Simulation summary

Task: estimate the Boltzmann equation in the hybrid HSE06 result for AlSiCN [P3m1].
Answer: wave-like tunneling fraction of κ$_L$ at 300 K from the Boltzmann transport equation with HSE06 0.02 %, anisotropy factor κ$_{lat}$(max)/κ$_{lat}$(min) at T = 300 K from the BTE with the HSE06 hybrid functional 1.46, phonon thermal conductivity κ$_{ph}$ in the direction where it is lowest, from the Boltzmann equation with HSE06 at 300 K 240.47 W/(m·K), mean relative phonon linewidth at 300 K (BTE, HSE06) 0.19 %, orientationally averaged κ$_{ph}$ at T = 300 K from the BTE with HSE06 force constants 313.65 W/(m·K) and average lattice thermal conductivity at 300 K for a grain size of 20 nm (HSE06) 30.1 W/(m·K)

Task: estimate the DFT-HSE06 result for calcium orthovanadate (Ca$_3$V$_2$O$_8$) [#64].
Answer: formation enthalpy -2.89 eV atom⁻¹
Measurements on Ca3V2O8 (R3c) find a formation enthalpy of -3782.5 kJ/mol (298 K).